DFT results

1. ZrTa4Ir5 in P4/mmm: DFT-r2SCAN formation energy per atom -0.67 eV/atom
2. F8 Mg1 Tl2 in C2/m: DFT-r2SCAN formation energy per atom -2.49 eV/atom
3. Mg1 Rb2 S4 Zn2 in C2/m: DFT-r2SCAN formation energy per atom -1.28 eV/atom
4. La2Rh2Zn3 in C2/m: DFT-r2SCAN formation energy per atom -0.63 eV/atom
5. Ni6 P1 Sc12 in Im-3: DFT-r2SCAN formation energy per atom -0.43 eV/atom
6. Ag1 Cl5 Na4 in Immm: DFT-r2SCAN formation energy per atom -1.80 eV/atom
7. Ca2 F8 Na1 Pu1 in I4/mmm: DFT-r2SCAN formation energy per atom -4.01 eV/atom
8. Ag1 Ga1 Zn4 in C2/c: DFT-r2SCAN formation energy per atom 0.07 eV/atom
9. Ba6Au5Bi in Immm: DFT-r2SCAN formation energy per atom -0.82 eV/atom
10. Ag1 Ir1 O6 Pt1 in P-31c: DFT-r2SCAN formation energy per atom -0.52 eV/atom
11. Ti3NiIr2Ga3 in P-62m: DFT-r2SCAN formation energy per atom -0.81 eV/atom
12. Ir1 Mo1 Ti1 Zr1 in F-43m: DFT-r2SCAN formation energy per atom -0.58 eV/atom
13. Na1 O6 Rb3 Te2 in P-3m1: DFT-r2SCAN formation energy per atom -1.60 eV/atom
14. Ga2TeSe2 in Cc: r2SCAN+rVV10 formation energy per atom -0.57 eV/atom
15. Ce1 Rb2 Sr1 Te4 in P2/m: r2SCAN+rVV10 formation energy per atom -1.55 eV/atom
16. Ge2 Rh2 Sr1 in I4/mmm: DFT-r2SCAN formation energy per atom -0.85 eV/atom